DFT results

C4H3BrO4 (P-1, no. 2) by r2SCAN+rVV10 => electron density-of-states effective mass 9.3 m_0, N_C (300 K) 7.2e+20 per cm³, energy separation to the next conduction band 0.01 eV, hole effective mass m_p* 9.0 m_0, hole density-of-states effective mass 10 m_0, effective DOS N_v (T = 300 K) 8.3e+20 per cm³
AlMg2Mn3S8 (C2/m, no. 12) by r2SCAN => magnetisation μ_0M 0.17 T, spin polarization P at the Fermi energy 39 %
Na4P4Sr3 (Immm, no. 71) by r2SCAN => P–P nearest-neighbor distance 2.30 Å, NN Na–P separation 2.81 Å, NN Sr–P separation 3.16 Å
InRb3S6Y2 (C2/m, no. 12) by r2SCAN+rVV10 => average QTAIM atomic volume of Rb 26.9 Å³, average QTAIM atomic volume of Y 14.6 Å³, average QTAIM atomic volume of In 15.8 Å³, average QTAIM atomic volume of S 31.9 Å³
Co5Sb5Ta4 (I-4, no. 82) by r2SCAN + spin-orbit coupling => VB spin splitting 11 meV, valence-band spin-splitting strength α_v 0.15 eV Å, conduction-band spin splitting Δ_c 22 meV, CB spin-splitting coefficient α 0.20 eV Å
La12MgSi5 (Immm, no. 71) by r2SCAN => volume per atom 31.2 A^3/atom
C17H16Cl3N3O (P-1, no. 2) by r2SCAN+rVV10 => number of electrons in occupied 2p states per C atom 2.8, centroid of the occupied C 2p PDOS (E_VBM = 0) -5.34 eV, number of electrons in occupied 1s states per H atom 0.7, centroid of the occupied H 1s PDOS (E_VBM = 0) -6.17 eV, number of electrons in occupied 2p states per O atom 4.6, centroid of the occupied O 2p PDOS (E_VBM = 0) -3.15 eV
Al2Mn (C2/c, no. 15) by r2SCAN => ρ × λ (worst axis) 34.0 ×10⁻¹⁶ Ω m²
Ac2CuOP2 (C2/m, no. 12) by r2SCAN => volume per atom 22.1 A^3/atom
Br4F2K2Ti (C2/m, no. 12) by r2SCAN+rVV10 => electron density-of-states effective mass 7.5 m_0, N_C (300 K) 5.1e+20 per cm³, energy separation to the next conduction band 0.65 eV, hole effective mass m_p* 1.4 m_0, hole density-of-states effective mass 1.7 m_0, effective DOS N_v (T = 300 K) 5.5e+19 per cm³
Na4IrO4 (I4/m) by r2SCAN => modulus of elasticity in shear 28.6 GPa, Young's modulus E 72.6 GPa, Poisson's ratio (μ) 0.27, mass per unit volume 4.87 g/cm^3, bulk modulus of elasticity 52.3 GPa, universal anisotropic index 0.68
Na2TlRhO4 (P2/m) by HSE06 => computed minimum direct band gap 2.23 eV, computed electronic band gap E_g with SOC included 2.09 eV, computed E_g^dir (with SOC) 2.23 eV